First-principles data

crystal & symmetry & method & net magnetization [Bohr magnetons per atom] \\
\hline
Cd$_{3}$Sc$_{2}$Si & Pmc2$_{1}$ & r²SCAN & 0.00 \\
In$_{3}$PtK & I4mm & r2SCAN+rVV10 & 0.00 \\
SrGeN$_{2}$ & P2$_{1}$/c & r2SCAN+rVV10 & 0.00 \\
V$_{5}$Sb$_{4}$ & I4/m & PBEsol & 0.00 \\
Ta$_{8}$Ti$_{7}$SrC$_{16}$ & P$\bar{1}$ & r²SCAN & 0.00 \\
MoZn$_{3}$Hg$_{8}$Te$_{12}$ & P1 & r2SCAN+rVV10 & 0.00 \\
Ir$_{17}$TcMg$_{36}$ & P4/mmm & r²SCAN & 0.00 \\
PZT 20/80 & Cmm2 & r2SCAN+U & 0.00 \\
SnCdRh$_{2}$ & Fm$\bar{3}$m & r²SCAN & 0.00 \\
Hg5TeS4 & P3m1 & r2SCAN+rVV10 & 0.00 \\
Cs16Hg8I7Br24Cl & Cm & HSEsol & 0.00 \\
PbBi2Nb2O9 & Cmc21 & r²SCAN & 0.00 \\
MnSnP$_{2}$O$_{8}$ & P2$_{1}$/m & HSE06 & 0.00 \\
WCu$_{2}$O$_{4}$ & P$\bar{1}$ & HSE06 & 0.00 \\
Cd16Zn16TeSe31 & Imm2 & HSEsol & 0.00 \\
Nb5Mo5Si6 & Cm & r²SCAN & 0.00 \\